Calculations on MeNHNH2 adsorbed on hydroxylated α-Al2O3(0001), with 15.3 bridging OH per nm² (coverage 0.73 per nm², intact) with rev-vdW-DF2//r2SCAN+rVV10 (remark: not checked against measurements) yield a ΔE<sub>ads</sub> (negative means binding) of -0.73 eV.
Calculations on an ordered monolayer of the phosphonic acid C4H11O3P (R-PO(OH)2 → RPO3* + H2, R = butyl) on clean tungsten (110) surface (4.04 molecules per nm², 2 per cell) with r2SCAN+rVV10 on rev-vdW-DF2 geometries (remark: not checked against measurements) yield a reaction energy per molecule relative to the uncoated surface and gas-phase molecules (negative = favorable) of -3.82 eV and a surface work function prior to functionalisation of 5.02 eV.
With binary-encounter-Bethe (BEB) theory on Hartree-Fock orbitals with an ωB97M-V threshold, we obtain for gaseous CS (name: carbon monosulfide) a peak electron-impact TICS of 5.32 Å².
With RPBE ΔSCF on r2SCAN+rVV10 geometries, we obtain for a surface Ru atom (bonded to 6 Al and 4 Ru, and to Mo of the adsorbate; level with the adsorbate-free surface's top heavy atom) beside reacted MoOCl4 (split into Cl3MoO (on Al and Ru) and Cl (on Al and Ru)) on pristine RuAl (110) facet (coverage 1.00 per nm²) (remark: its lab check passed, but had no case like this; its calibration, in a metal, may not carry over; other products may be lower) a Ru 3d5/2 core-level binding energy (CLBE, Fermi-level reference, aligned to one measured peak) of 279.29 eV.
With r2SCAN-D4//ωB97X-D3(BJ), we obtain for the gas-phase dissociative ionization e⁻ + GaH3(py) → GaH3 + pyridine⁺ + 2 e⁻ (py: pyridine) (remark: not checked against measurements) a thermodynamic threshold energy at 0 K of 9.84 eV.
With HSE06 on r2SCAN geometries, we obtain for an O atom (bonded to 1 In and 3 Zn at 1.98 to 2.24 Å) in amorphous In-Zn oxide (In:Zn = 1:2) (defect-free, quenched sample 2) (remark: such values missed their lab check; a learned potential made the glass) a ¹⁷O quadrupolar coupling constant C_Q of 1.27 MHz.
With PBEsol, we obtain for Cl_W at the (112)[1-10] symmetric tilt grain boundary in C11b WSi<sub>2</sub> (one solute atom per 0.82 nm²) (remark: not checked against measurements) a Rice-Wang strengthening energy per solute atom (positive = strengthening, negative = embrittling), solute in its most stable site on either fracture surface of -4.24 eV.
With ωB97X-D3(BJ), we obtain for an intermediate of the gas-phase abstraction MoO2I2 + CH3 → MoO2I + CH3I (doublet, with both the old and the new bonds) a S − ΣS(free reactants) at 298 K, 1 bar of -125.8 J/(mol K), a Hirshfeld fragment charge (first reactant) of -0.13 e and a sum of atomic spin populations over the first reactant of 0.98.
Calculations on N at an interstitial site (N<sub>i</sub>) in titanium (Ti) (P6<sub>3</sub>/mmc) (under 1 bar of N2, if no compound forms) with RPBE on rescaled r2SCAN geometries (remark: the same calculation in r2SCAN missed its lab check on heats of solution; beyond the dilute limit, so only a formal value) yield a log10 of the equilibrium concentration of dissolved N in atoms per host atom at 100 °C of 41.1, a log10 of the equilibrium concentration of dissolved N in atoms per host atom at 400 °C of 20.8 and a log10 of the equilibrium concentration of dissolved N in atoms per host atom at 800 °C of 11.4.
With CCSD(T)//ωB97X-D3(BJ), we obtain for the gas-phase dissociative ionization e⁻ + TaOF2 → TaOF + F⁺ + 2 e⁻ (remark: not checked against measurements) a thermodynamic threshold energy at 0 K of 23.97 eV.
With transition-state theory on HSE06-D3(BJ)//r2SCAN+rVV10, we obtain for the ligand transfer F* + SiCl4 → Cl* + SiFCl3, which hands Cl to a top In atom (originally bonded to 3 O and 3 F) on fluorinated bixbyite In2O3(111), with 3.4 F per nm² (1.78 nm² cell) (remark: r2SCAN+rVV10 missed its lab check on barriers) a log10 of the rate per vacant site in s⁻¹ for barrier crossing from the gas phase, 1 Torr and 150 °C of -1.7, a log10 of the rate per vacant site in s⁻¹ for barrier crossing from the gas phase, 1 Torr and 250 °C of -1.2, a log10 of the rate per vacant site in s⁻¹ for barrier crossing from the gas phase, 1 Torr and 350 °C of -0.9, a log10 of the rate constant (s⁻¹) from the adsorbed state at 150 °C of 2.9, a log10 of the rate constant (s⁻¹) from the adsorbed state at 250 °C of 4.5 and a log10 of the rate constant (s⁻¹) from the adsorbed state at 350 °C of 5.7.
Calculations on non-polar orthorhombic HfO<sub>2</sub> (space group Pbcn) doped with 18.8 cat.% Sn (stress-free, one quasi-random Hf26Sn6O64 cell) with r2SCAN+rVV10 yield a volume per cation of 36.24 Å3.